[a mean-field microkinetic model on r2SCAN+rVV10//rev-vdW-DF2 (worse than guessing on published processes)] thermal ALD of Rh on Rh(111) from RhH(PF3)4, then O3, then H2, doses: 10 Pa for 2 s then 100 Pa for 10 s then 100 Pa for 10 s, with 5 s purges (remark: this model missed its lab check; the slab's lower magnetic state isn't used; unlimited, CVD-like growth from an endless supply of gas, with solid Rh2P favoured; the precursor alone deposits more if its residues can form a compound): net Rh growth per cycle at 200 °C = 1.3 atoms/nm²